| Formula | Symmetry | Case | Functional | Result |
|---|---|---|---|---|
| YNiO2 | C2/m | double counting: following, bands: r2scan, kelvin: 600 | r²SCAN+DMFT at 600 K with no U on the anions, paramagnetic | Eg (DMFT, paramagnetic) 1.6 eV; largest long-time local moment (z component, paramagnetic DMFT) 1.03 Bohr magnetons; max. local √⟨m_z²⟩ (DMFT) 1.17 Bohr magnetons |
| La2PtO5 | P21 | - | r2SCAN | ΔEf -2.6 eV per atom |